Mg2NiZn3 in R-3m, No. 166 by HSE06 (remark: without LO-TO splitting) => top zone-centre optical mode 287 cm^-1
CaLaCu in Cmcm by HSE06 (remark: without LO-TO splitting) => top zone-centre optical mode 156 cm^-1
TiSiN2O in Cc, No. 9 by r2SCAN (remark: without LO-TO splitting) => top zone-centre optical mode 972 cm^-1
TaMo3 in Immm, +4.5% shear strain between [010] and [001] by r2SCAN (remark: without LO-TO splitting) => top zone-centre optical mode 269 cm^-1
AlB4Sb5 in R3m by r2SCAN (remark: without LO-TO splitting) => top zone-centre optical mode 596 cm^-1
ScAlWO6 in P-31c, No. 163 by r2SCAN (remark: without LO-TO splitting) => top zone-centre optical mode 829 cm^-1
Pb3SiO6 in R-3, No. 148 by MACE-MPA-0 (machine-learned potential) (remark: without LO-TO splitting) => top zone-centre optical mode 630 cm^-1
ordered Sc0.375In0.375Al0.25N in P2/m, No. 10 by r2SCAN (remark: without LO-TO splitting) => top zone-centre optical mode 676 cm^-1
Pb4CGe3 in P3m1, No. 156 by LDA (remark: without LO-TO splitting) => top zone-centre optical mode 489 cm^-1
ordered Ta0.5Nb0.5Mo in Fm-3m, No. 225 by PBEsol (remark: without LO-TO splitting) => top zone-centre optical mode 250 cm^-1
K2HfF4BrCl in Cm, at 6 GPa by PBEsol (remark: without LO-TO splitting) => top zone-centre optical mode 585 cm^-1
Ba3OS2 in P-3m1, +2.4% uniaxial strain along [1-100] by MACE-MPA-0 (machine-learned potential) (remark: without LO-TO splitting) => top zone-centre optical mode 297 cm^-1
AuCu3 in Pmmm, No. 47 by EAM (force field) (remark: without LO-TO splitting) => top zone-centre optical mode 233 cm^-1
Ni2AuPb in Fm-3m, No. 225 by PBEsol (remark: without LO-TO splitting) => top zone-centre optical mode 177 cm^-1
InAlO3 in C2/m, No. 12 by r2SCAN+D3(BJ) (remark: without LO-TO splitting) => top zone-centre optical mode 791 cm^-1
ordered MgSe0.25Te0.75 in Cmmm, No. 65 by r2SCAN (remark: without LO-TO splitting) => top zone-centre optical mode 309 cm^-1